We ran r2SCAN molecular dynamics on the recoil ejection of HfCl(OH2) from the surface of amorphous HfO2 with 6.7 OH per nm², then modified (added HCl: 3.3 per nm²) (kick along the outward normal to the group fragment of 1 Hf, 1 Cl, 1 O and 2 H as a whole, which has 5 Hf-O bonds to the surface and whose Hf lies 2.37 Å below the highest atom, 1.19 nm² cell at 0 K) (remark: not checked against measurements; may be off, as the trajectory didn't conserve energy well; a learned potential made the glass) and found that its outward E_kin of HfCl(OH)3 after escape (estimate for 11.6 eV recoil) is 0.36 eV.